Simulation summary

Li2InAlTe4 (space group I-4) by hybrid DFT (HSE06) => calculated band gap 2.58 eV
La11V12O36 (space group P1, #1) by hybrid DFT (HSE06) => calculated band gap 0.97 eV
Fe4Ti2O9 (space group Cc, #9) by hybrid DFT (HSE06) => calculated band gap 1.10 eV
NaLiZnTe2 (space group P3m1, #156) by G0W0 with spin-orbit coupling => calculated band gap 2.18 eV